DFT (LDA) predicts that double-layer WSSe with AbA BcB stacking order and Se-terminated outer surfaces (planes Se, W, S, S, W, Se) (+2% in-plane biaxial strain, sites labeled bottom to top, uppercase for anions and lowercase for cations) (remark: not checked against measurements) has a valence band maximum relative to the vacuum above of -4.620 eV and a conduction band minimum relative to the vacuum above of -3.924 eV.
optB86b-vdW gives a 5-layer stack of InSe in AbbA CaaC BccB CaaC AbbA stacking (sites lettered from the bottom, anions in capitals) (remark: not checked against measurements) a valence band maximum relative to the vacuum above of -5.565 eV and a conduction band minimum relative to the vacuum above of -4.962 eV.
rev-vdW-DF2 gives a bilayer of α-In2Se3-type Al2Se3 (fourfold side up) on α-In2Se3-type Al2Se3 (fourfold side down) in AbBcA CaBbC stacking (bottom-up stacking notation, uppercase anions) (remark: not checked against measurements) a valence band maximum relative to the vacuum above of -4.854 eV and a conduction band minimum relative to the vacuum above of -3.309 eV.
optB86b-vdW gives a bilayer of PtSSe (S-Pt-Se from the bottom) on PtSSe (Se-Pt-S from the bottom) in AcB AcB stacking (sites lettered from the bottom, anions in capitals) (remark: not checked against measurements) a valence band maximum relative to the vacuum above of -4.912 eV and a conduction band minimum relative to the vacuum above of -4.502 eV.